Computed values

Nb_3 cluster on α-cristobalite SiO$_{2}$(101) with 4.9 single silanols per nm², most favorable adsorption geometry found, cluster unreacted with the surface by rev-vdW-DF2 (remark: the same calculation in r2SCAN+rVV10 missed its lab check; may include a change of the surface itself; rests on an intact structure that is metastable against reacting with the surface; the program warned about an electronic state) => binding energy per atom relative to free atoms (positive = bound) 3.89 eV
6-atom Nb cluster on Ru(0001) covered by a full monolayer of H in fcc hollow sites, most favorable adsorption geometry found, cluster unreacted with the surface by DFT-PBEsol (remark: the same calculation in r2SCAN+rVV10 missed its lab check; a larger cell may hold a lower, longer shape; rests on an intact structure that is metastable against reacting with the surface; the program warned about an electronic state; a cluster reacted with the surface in this method) => binding energy per atom relative to free atoms (positive = bound) 6.45 eV
6-atom Sn nanocluster on a single-layer 1T-SnS$_{2}$ nanosheet, most favorable adsorption geometry found, cluster unreacted with the surface by DFT-PBEsol (remark: the same calculation in r2SCAN+rVV10 missed its lab check; the program warned about an electronic state) => binding energy per atom relative to free atoms (positive = bound) 3.07 eV
cluster of 5 Sn atoms on the 2×1-reconstructed Si(100) surface with one H adsorbed on each dimer atom, most favorable adsorption geometry found, cluster unreacted with the surface by r²SCAN+rVV10 (remark: this method missed its lab check; rests on an intact structure that is metastable against reacting with the surface) => binding energy per atom relative to free atoms (positive = bound) 2.58 eV, E_3 + E_2 − E$_{N}$ (adsorbed clusters, N the total number of atoms) 2.68 eV